Computed values

Pd<sub>4</sub>Ba<sub>2</sub>GeAs<sub>3</sub> [P-4m2] by r2SCAN meta-GGA → 450 nm reflectance 23 %, 550 nm reflectance 54 %, 633 nm reflectance 60 %, 650 nm reflectance 61 %
TmRh3B2 [No. 191] by r2SCAN meta-GGA → 450 nm reflectance 48 %, 550 nm reflectance 54 %, 633 nm reflectance 58 %, 650 nm reflectance 59 %
InIr<sub>2</sub>Si<sub>2</sub> [I4/mmm] by r2SCAN meta-GGA → 450 nm reflectance 50 %, 550 nm reflectance 41 %, 633 nm reflectance 43 %, 650 nm reflectance 44 %
ordered Ta<sub>0.5</sub>Nb<sub>0.5</sub>Pt<sub>7</sub> [P4/mmm] by r2SCAN meta-GGA → 450 nm reflectance 62 %, 550 nm reflectance 67 %, 633 nm reflectance 69 %, 650 nm reflectance 69 %
IrRh [C2/m] by r2SCAN meta-GGA → 450 nm reflectance 78 %, 550 nm reflectance 79 %, 633 nm reflectance 79 %, 650 nm reflectance 79 %
Nb15Rh [Pm-3m] by r2SCAN meta-GGA → 450 nm reflectance 60 %, 550 nm reflectance 62 %, 633 nm reflectance 64 %, 650 nm reflectance 64 %
InZn<sub>2</sub>Pd [P6<sub>3</sub>/mmc] by r2SCAN meta-GGA → 450 nm reflectance 68 %, 550 nm reflectance 67 %, 633 nm reflectance 60 %, 650 nm reflectance 59 %
L10 PdZn [P4/mmm] by r2SCAN meta-GGA → 450 nm reflectance 47 %, 550 nm reflectance 55 %, 633 nm reflectance 62 %, 650 nm reflectance 63 %
Al<sub>2</sub>Au<sub>5</sub>Ca [Immm] by r2SCAN meta-GGA → 450 nm reflectance 71 %, 550 nm reflectance 76 %, 633 nm reflectance 75 %, 650 nm reflectance 75 %
GaZn<sub>4</sub>Ag<sub>2</sub> [C2/m] by r2SCAN meta-GGA → 450 nm reflectance 71 %, 550 nm reflectance 70 %, 633 nm reflectance 71 %, 650 nm reflectance 71 %
Hf4RhAu [P4/mmm] by r2SCAN meta-GGA → 450 nm reflectance 50 %, 550 nm reflectance 53 %, 633 nm reflectance 53 %, 650 nm reflectance 52 %
La2YCu9 [R-3m] by r2SCAN meta-GGA → 450 nm reflectance 55 %, 550 nm reflectance 62 %, 633 nm reflectance 65 %, 650 nm reflectance 67 %